DFT results

cubic PdPtSc2 [Fm-3m], neutral palladium-on-platinum antisite defect, 32-atom cell, from the pure elements
functional: DFT-r2SCAN
defect formation enthalpy ΔHf: 0.9 eV

tetragonal AgFeSc2 [P4/mmm], (110) surface, 8.8 Å film
functional: WC
remark: doubtful: it includes the strain energy of another functional's geometry
surface energy γ: 1.6 J/m2

orthorhombic Ag5Al6Au3 [Amm2]
functional: WC
DOS within ~0.4 eV of EF: 0.227 states/eV per atom

gamma-MoC [P-6m2], Ni substituting for Mo, 1 in 18
functional: r2SCAN+rVV10
DOS within ~0.4 eV of EF: 0.287 states/eV per atom